With HSE06@PBE, we obtain for a 2D form of ordered GaSe0.5S0.5 (space group P-3m1, no. 164) (4 layers) a calculated smallest direct gap of 2.270 eV. Calculations on barium silver tin selenide (BaAg2SnSe4) (space group I222, no. 23) with r2SCAN (remark: doubtful: it includes the strain energy of another functional's geometry) yield a formation enthalpy of -0.87 eV/atom. Calculations on Pb3S2Se (space group P-3m1, no. 164) with PET-OMat-S (machine-learned potential) yield a lowest zone-center optical phonon frequency (negative if imaginary) of 32.86 cm-1. With PET-MAD-S 1.6 (machine-learned potential), we obtain for a (010) slab of Mg2Cu intermetallic (space group Fddd, no. 70) (4.5 Å film) a surface energy γ of 1.06 J/m2. Calculations on titanium sulfide (TiS2) (space group P-3m1, no. 164) with r2SCAN+rVV10 yield a DOS near EF (about ±0.4 eV) of 0.158 states/eV per atom. With optB88-vdW, we obtain for a (0001) slab of Ru (about 11 Å thick) an electron work function of 5.19 eV. With HSE06@PBE, we obtain for a neutral Se vacancy defect (site 1 of 8) in ordered In0.125Ga0.875Se (space group P3m1, no. 156) (48-atom cell) a calculated widest gap in the density of states around EF of 0.762 eV and a calculated gap between the highest occupied and lowest unoccupied levels of 0.762 eV. Calculations on a 2D form of sodium lithium niobium bromide (NaLiNb2Br12) (space group Pc, no. 7) (2 layers) with PBE yield a harmonic mean of the directional hole effective masses of 1.776 m0.